DFT results

DFT-HSE06 gives Ge3Te4 [#227] a computed band gap of 0.00 eV.